{"formula": "Tl₂Zn₃Mo₆O₁₆", "sg": "R-3m, No. 166", "xc": "HSE06 hybrid DFT", "theoretical energy band gap [eV]": 2.47}
{"formula": "TiRh₃Al₂", "sg": "P-3m1, No. 164", "xc": "r2SCAN meta-GGA", "mean formation energy of a set of vacancies [eV]": 0.70}
{"formula": "CuI", "sg": "Cmcm", "case": "(010) surface", "xc": "r2SCAN+rVV10", "ionisation energy [eV]": 4.86, "observed": "CuI (F-43m): ionisation energy = 6 eV (photoemission threshold)"}
{"formula": "CoSeS", "sg": "P2₁3, No. 198", "xc": "r2SCAN meta-GGA", "modulus of rigidity [GPa]": 60, "modulus of elasticity in tension [GPa]": 152}
{"formula": "SrCaO₂", "sg": "R-3m, No. 166", "xc": "r2SCAN meta-GGA", "net magnetic moment μ [Bohr magnetons per atom]": 0.00}
{"formula": "CuZn32Se32", "sg": "R3m", "case": "(01-12) surface", "xc": "r2SCAN meta-GGA", "remark": "on the first side of (01−12), next to Cu", "r2SCAN CH₄(g) dissociative chemisorption barrier [eV]": 0.79, "r2SCAN E_act for CH₄_ads dissociation [eV]": 0.88, "ETS for CH₄ dissociation in r2SCAN [eV]": 0.79}
{"formula": "TlRh₂O₄(100)", "sg": "Fd-3m, No. 227", "xc": "r2SCAN meta-GGA", "surface energy γ [J m⁻²]": 0.92}
{"formula": "rutile chromium dioxide", "sg": "P4₂/mnm, No. 136", "xc": "r2SCAN meta-GGA", "weighted surface energy γ̄ (Wulff shape) [J m⁻²]": 1.13, "percentage area of the main crystallographic form in the equilibrium habit [%]": 45, "ECS flatness": 1, "elongation ratio of the Wulff shape": 1.19, "Wadell sphericity of the Wulff polyhedron": 0.93, "ΔEf (5 nm particle) [eV per atom]": -2.099}
{"formula": "NaBe₆Sc₄Si₁₂O₃₆(20-21)", "sg": "P6/m, No. 175", "xc": "r2SCAN meta-GGA", "surface energy γ [J m⁻²]": 1.55}
{"formula": "NaLa₃Ga₄", "sg": "Pmmn, No. 59", "xc": "r2SCAN+rVV10", "net magnetic moment μ [Bohr magnetons per atom]": 0.00}
{"formula": "rhodium phosphate", "sg": "C2/m, No. 12", "xc": "TASK", "theoretical difference between the minimum direct gap and the fundamental gap with the TASK functional [eV]": 0.00}
{"formula": "NiPtBi₂", "sg": "P-3m1, No. 164", "xc": "r2SCAN+rVV10", "formation enthalpy [eV per atom]": -0.14}
{"formula": "Ac₅AsP₄", "sg": "P6₃/mmc, No. 194", "xc": "HSE06 hybrid DFT", "theoretical energy band gap [eV]": 0.51}
{"formula": "K28H26O", "sg": "R3m", "xc": "r2SCAN+rVV10", "modulus of rigidity [GPa]": 8, "modulus of elasticity in tension [GPa]": 21}
{"formula": "ScTi₂TaC₄(01-18)", "sg": "R-3m, No. 166", "case": "slab: large", "xc": "learned potential, on a structure that it relaxed and DFT didn't", "hydrogen adsorption energy predicted by a machine-learning interatomic potential on a structure optimised by the potential rather than by DFT [eV]": -1.23}
{"formula": "AlWO₄(001)", "sg": "P-42₁m, No. 113", "xc": "r2SCAN+U", "surface energy γ [J m⁻²]": 1.87}